According to transition-state theory on r2SCAN+rVV10, the reaction SiMe3(OMe) → C4H11OSi* + H* (by C-H scission, with the H going to the surface's N; SiMe3(OMe) = methoxytrimethylsilane) on bare TiN(100) (1.16 nm² cell, gas at 10 Pa) (remark: this method missed its lab check on sticking probabilities; the product can fall back, so it assumes a further step that takes 1 s; with estimated vibrations) has a log10(net TOF / s⁻¹) at 150 °C, without competing reactions of -11.9, a log10(net TOF / s⁻¹) at 250 °C, without competing reactions of -12.5, a log10(net TOF / s⁻¹) at 350 °C, without competing reactions of -12.8 and a log10(net TOF / s⁻¹) at 450 °C, without competing reactions of -13.0.
At the TASK level, hcp Ca (remark: not checked against measurements) shows a SF, summed over both spins of 22.2 Å⁻², a vF (Fermi-surface average) of 6.10 ×10⁵ m/s and a density of states at the Fermi level of 1.08 states/(eV atom).
At the r2SCAN+rVV10//rev-vdW-DF2 level, the reaction RuCp2* → Ru(Cp)* + (Cp)* on Ru(0001) precovered with 10.1 O per nm² (1.59 nm² of surface per periodic cell) (remark: the same calculation in rev-vdW-DF2 missed its lab check on clean surfaces' barriers; includes a transfer of charge that depends on the cell, and is probably overstated; DFT didn't follow the whole path) shows an activation energy (Ea) relative to the adsorbed reactant state of 1.82 eV.
According to LAK on r2SCAN geometries, an O atom (bonded to 2 In and 1 Zn; to 2 In and 2 Zn without the defect; 3.78 Å from the defect) at interstitial H (charge +1; as a hydroxyl; nearest metals Zn at 2.3 Å, Zn at 2.4 Å, Ga at 2.5 Å, In at 2.9 Å and In at 2.9 Å) in amorphous 2:1:3 indium-gallium-zinc oxide (remark: such values missed their lab check; a learned potential made the glass) has a ¹⁷O C_Q of 3.27 MHz.
According to scalar-relativistic MP2, a two-atom system of uncharged Br and Ta in free space (lowest electronic state found, classical scattering, repulsive part of the potential, vs. center-of-mass energy) (remark: not checked against measurements; less sure, as one determinant describes the pair poorly) has a σm at 100 eV of 4.89 Å², a σm at 300 eV of 3.12 Å² and a σm at 1000 eV of 1.74 Å².
At the DFT (r2SCAN) level, H at the Σ13 (510)[001] symmetric tilt grain boundary in fcc Cu (most stable site, one solute atom per 0.98 nm²) shows a nearest Cu neighbour distance from the H solute of 1.77 Å, a Bader charge of solute H of -0.29 e and a Voronoi cell volume of the H solute of 7.3 Å^3.
At the HSE06 at r2SCAN's lattice level, C on Si's site next to interstitial Co in diamond cubic Si [Fd-3m] (charge 0, C2v symmetry, local vibrational mode: the highest of 3 found about its light atoms) (remark: further local modes may be missing) shows a harmonic vibrational frequency (64-site supercell, single k-point) of 651 cm⁻¹.
According to LC-ωPBE-D3(BJ)/SMD//B3LYP-D4, the aqueous cleavage of the Si-N bond of Si(OH)2-NH in the ring Si(OH)2NH(SiH2NH) (a cluster model of silicon nitride) by acid hydrolysis with H3O⁺ (3 further explicit waters, etchant at 1 mol/L, associative path) (remark: this method missed its lab check; ωB97M-V's Si-N barriers are far below those from measured etch rates) has a Gibbs free energy barrier at 25 °C (largest rise from the reactants or any preceding minimum) of 8.9 kJ/mol and a log10(k_Eyring/s⁻¹) per bond at 25 °C with 1 mol/L etchant of 11.2.
At the DFT (r2SCAN) level, the 14 Zn atoms in amorphous 2:2:1 indium-gallium-zinc oxide (defect-free quenched configuration #3) (remark: such values missed their lab check; a learned potential made the glass) shows an average absolute nuclear quadrupole coupling constant C_Q of ⁶⁷Zn across all sites of 24.6 MHz, an average absolute nuclear quadrupole coupling constant (C_Q) of ⁶⁷Zn for the 8 sites with 4-fold oxygen coordination of 22.1 MHz and an average absolute nuclear quadrupole coupling constant (C_Q) of ⁶⁷Zn for the 3 sites with 5-fold oxygen coordination of 18.7 MHz.
At the PBEsol ΔSCF on r2SCAN+rVV10 geometries level, an S atom (bonded to H and C, and to 2 Ru of the surface) of intact adsorbed BuSH on clean (110)-oriented RuAl surface (coverage 1.00 × 10¹⁴ cm⁻²) (remark: its lab check passed, but had no case like this; at best metastable, as a reacted form is lower) shows a S 2p3/2 core-level binding energy (CLBE, Fermi-level reference, aligned to one measured peak) of 164.11 eV.
At the DFT-PBEsol level, magnesium- and fluorine-doped TiO2 anatase (1 Mg in place of titanium and 2 F in place of oxygen in 8 formula units) (minimum-energy arrangement among those tried, cell and ions relaxed to zero stress, Cm, a ≤ b along the undistorted anatase axes, single-domain state, fixed cell, 0 K) (remark: the same calculation in r2SCAN+rVV10 missed its lab check) shows a large-signal permittivity along a over ±1 MV/cm of 60.2, a polarization change ΔP along a under 1 MV/cm applied in the dielectrically stiffer sense of 5.12 μC/cm2, a capacitive energy density at an a-axis electric field of 1 MV/cm with the stiffer polarity of 2.48 J/cm³, a P(1 MV/cm) − P(0) along a in the softer sense of 5.37 μC/cm2 and an energy stored per unit volume at 1 MV/cm along a, in the more easily polarised sense of 2.65 J/cm³.
At the HSE06//r2SCAN+rVV10 level, initially clean rutile TiO2(110) with 0.9 adsorbed HF molecules per nm² (simulation cell with a 1.15 nm² cross-section parallel to the surface) (remark: sensitive to the slab's thickness) shows a vacuum level offset between the modified and unmodified surfaces (modified minus unmodified), referenced to the bulk-like region of the slab of 0.02 eV.
According to r2SCAN-D4//PBE0-D3(BJ), the gas-phase reaction GaMe2(SiMe3) → GaMe2 + SiMe3 (remark: not checked against measurements) has a DH_298 (bond dissociation enthalpy) of 263.9 kJ/mol.
According to RPBE//r2SCAN+rVV10, the reaction Al* + DME(g) → Al(DME)* (DME = 1,2-dimethoxyethane) at a top Al atom (originally bonded to 3 O and 3 F) on fluorinated α-Al2O3(0001), with 15.3 F per nm² (1.37 nm² cell) (remark: not checked against measurements; a state may be metastable) has an energy change on ligand uptake of 1.20 eV.
According to transition-state theory on ωB97M-V//PBE0-D3(BJ), the gas-phase reaction GeI4 + H2S → GeI3(SH) + HI (remark: not checked against measurements; the barrier from the reactants' complex may be much higher) has a log10 of the reaction frequency per molecule (s⁻¹) in 100 Pa of co-reactant at 200 °C of -12.3, a log10 of the reaction frequency per molecule (s⁻¹) in 100 Pa of co-reactant at 300 °C of -9.6 and a log10 of the reaction frequency per molecule (s⁻¹) in 100 Pa of co-reactant at 400 °C of -7.7.
At the DD-RSH-CAM level, a Cd dopant on a Ga site in ordered Ga0.125Al0.875N [Cm, #8] (ordered alloy) (remark: a lower state may be missing; this method missed its lab check on levels) shows a spectral width of the emission at T = 300 K (e⁻ capture, initial q = 0) of 0.55 eV.
At the RPBE ΔSCF on r2SCAN+rVV10 geometries level, a surface W atom (bonded to 10 W, and to Cl of the adsorbate; level with the adsorbate-free surface's top heavy atom; one of 7 alike) beside reacted WCl5 (split into Cl3W (on W) and 2 × Cl (on W)) on bare W(110) (coverage 0.88 per nm²) (remark: its lab check passed, but had no case like this; other products may be lower) shows a W 4f7/2 core-level binding energy (CLBE, Fermi-level reference, aligned to one measured peak) of 31.20 eV and a W 4f7/2 core-level shift with respect to the substrate line of -0.19 eV.
At the r2SCAN+rVV10 level, a rearranged form of fluorinated β-Ga2O3(010), with terminal F and bridging F, after adsorbing 2.9 HF per nm² (1.37 nm² cell) (remark: a rebuilt layer, which a real surface needn't reach) shows a ⟨q_Bader⟩ before modification, surface Ga sites taking up 1 added F of 2.06 e, a mean Bader charge of surface Ga bonded to 1 added F, after modification of 2.10 e, a mean back-bond length before the modification step for surface gallium that takes up 1 added F (only bonds to fluorine and oxygen that remain intact) of 1.971 Å and a mean bond distance ⟨r⟩ after surface treatment for the surviving backbonds to F and O of a surface Ga atom with 1 newly attached F of 1.970 Å.
At the r2SCAN ΔSCF level, a hydroxyl's O at interstitial H (charge -1; with two electrons trapped on metals) in low-density amorphous InGaZnO4 (5.53 g/cm³) (remark: a learned potential made the glass; some sites may ionize in a larger cell; some sites aren't minima in HSE06; most sites include a lasting rearrangement of the glass; most sites are probably less stable than at charge +1) shows a 1-standard-deviation spread of the O 1s XPS chemical shift over 32 sites of 0.63 eV.
According to ωB97M-V/C-PCM//B3LYP-D4, H2O2(aq) + In(OH)2(OIn(OH)2(H2O))(H2O)(aq) → In(OH)2(OOH)(H2O)(aq) + In(OH)3(H2O)(aq) (1 mol dm⁻³ in pure water, undissociated forms, no explicit solvent) (remark: checked against only a few measurements) has a ΔrG(25 °C) of 53.2 kJ/mol.
According to PBE0-D3(BJ), gaseous Ga(allyl) has a shortest Ga-C bond length (center to ligand) of 2.324 Å, a longest Ga-C bond length, centre to ligand of 2.351 Å, an IAO charge on the central Ga of 0.30 e and a net Bader charge on the Ga center of 0.51 e.
According to r2SCAN+rVV10, one aluminum atom on an unsupported 1T-phase HfSe2 monolayer with one selenium vacancy on the upper side (transition-state structure for through-plane migration across the sheet) (remark: the spin state depends on the k-mesh) has a m_Hirshfeld(Al) of 0.25 μB and a total magnetization of 3 μB.
At the CCSD(T)//ωB97X-D3(BJ) level, the gas-phase dissociative electron attachment e⁻ + SiH2Et → SiHEt + H⁻ (remark: not checked against measurements) shows an Eth (thermochemical, 0 K) of 2.17 eV.
According to harmonic transition-state theory on rev-vdW-DF2, the reaction Mo(N(CH3)2)4* → Mo(N(CH3)2)3* + N(CH3)2* on Si-terminated tetragonal MoSi2(112) (remark: this method missed its lab check on barriers; the path may rise further; the barrier may be too low, as DFT didn't follow the whole path; only an estimate, as no saddle converged) has a log10 of the forward rate constant in s⁻¹ at 200 °C of 7.9, a log10 of the forward rate constant in s⁻¹ at 300 °C of 8.7, a log10 of the forward rate constant in s⁻¹ at 400 °C of 9.2, a log10 of the backward rate constant in site⁻¹ s⁻¹ at 300 °C and unit coverages of -22.7 and a log10 of the probability of reaction per surface impingement from the gas at 300 °C of 0.0.